First-principles data

Crystal	Space group	Case	Theory	Ionization potential [eV]	lab value
monoclinic TiTaN3	P21/c, monoclinic	(001) surface	DFT (r2SCAN)	6.11	-
TlInS2-III	P63/mmc, hexagonal	(0001) surface	r²SCAN+rVV10	4.53	-
jacobsite (MnFe2O4)	-	(100) surface	r²SCAN+U	5.16	-
orthorhombic Ca2ZrO4	Pbca, orthorhombic	(001) surface	DFT (r2SCAN)	4.87	-
monoclinic ZnMnSi2O6	C2/c, monoclinic	(010) surface	r²SCAN+U	5.88	-
monoclinic AgZnInTe3	Cm, monoclinic	(010) surface	r²SCAN+rVV10	5.30	-
orthorhombic SiTe	Pnma, orthorhombic	(011) surface	r²SCAN+D4	4.62	-
monoclinic Ba2GeSe4	P21/m, monoclinic	(10-1) surface	r²SCAN+rVV10	4.30	-
15R-ZnS	R3m	(11-20) surface	DFT (r2SCAN)	6.39	ZnS (phase not stated): ionisation energy = 7.5 eV (photothreshold)
triclinic CaSi2B2O8	P-1, triclinic	(1-10) surface	r²SCAN+rVV10	6.27	-
rock-salt BaO	Fm-3m, cubic	(100) surface	DFT (r2SCAN)	3.21	BaO (Fm-3m): ionisation energy = 5 eV (photoemission threshold)
Ag2GeS3	Cmc21	(100) surface	r²SCAN+rVV10	5.93	-
orthorhombic NaCuSe2	Pnnm, orthorhombic	(010) surface	DFT (r2SCAN)	5.75	-
orthorhombic Ba3InAs3	Pnma, orthorhombic	(100) surface	DFT (r2SCAN)	2.79	-
Li2HgSiSe4	Pmn21	(010) surface	r²SCAN+rVV10	5.91	-
Ca2InPN4	Pmn21	(110) surface	DFT (LDA)	3.09	-